NbFe₃Ni₁₂ [Im-3m] / r2SCAN / net magnetic moment μ 0.97 Bohr magnetons per atom